dissociative electron attachment to gas-phase SnHCl yielding H⁻ and SnCl was studied in ωB97M-V//ωB97X-D3(BJ) (remark: not checked against measurements), where its thermochemical threshold energy at 0 K equals 1.74 eV. Within B2GP-PLYP-D3(BJ)//ωB97X-D3(BJ), the gas-phase dissociative electron attachment e⁻ + MeCH=NH → CH2CHNH⁻ + H (parent molecule: ethanimine) (remark: not checked against measurements) is found to have a thermochemical threshold energy at 0 K of 2.68 eV. Within B2GP-PLYP-D3(BJ)//ωB97X-D3(BJ), the gas-phase electron-impact dissociative ionization Ga(CF$_{3}$) + e⁻ → Ga⁺ + CF$_{3}$ + 2e⁻ (remark: not checked against measurements) is found to have a thermochemical threshold energy at 0 K of 8.70 eV. Within CCSD(T)//ωB97X-D3(BJ), the ionizing collision of an electron with a free SiF(NH$_{2}$)$_{3}$ molecule producing Si(NH$_{2}$)$_{3}$ + F⁺ + 2e (remark: not checked against measurements) is found to have a thermochemical threshold energy at 0 K of 24.42 eV. dissociative electron attachment to gas-phase TiCl(NH$_{2}$)$_{3}$ yielding Cl⁻ and Ti(NH$_{2}$)$_{3}$ was studied in CCSD(T)//ωB97X-D3(BJ) (remark: not checked against measurements; some of this molecule's thresholds have a large triples correction), where its thermochemical threshold energy at 0 K equals 1.11 eV. Within B2GP-PLYP-D3(BJ)//ωB97X-D3(BJ), the gas-phase DI process e⁻ + PtBr$_{2}$(CO) → 2e⁻ + PtBr$_{2}$⁺ + CO (remark: not checked against measurements; a ground state's spin is unsure) is found to have a thermochemical threshold energy at 0 K of 11.75 eV. the gas-phase dissociative ionization e⁻ + SiF3(OtBu) → SiF3⁺ + OtBu + 2 e⁻ was studied in B2GP-PLYP-D3(BJ)//ωB97X-D3(BJ) (remark: not checked against measurements), where its thermochemical threshold energy at 0 K equals 14.63 eV. the gas-phase DEA pathway from MoCl(NH$_{2}$) to the fragment anion NH$_{2}$⁻ and its neutral counterpart MoCl was studied in CCSD(T)//ωB97X-D3(BJ) (remark: not checked against measurements), where its thermochemical threshold energy at 0 K equals 2.72 eV.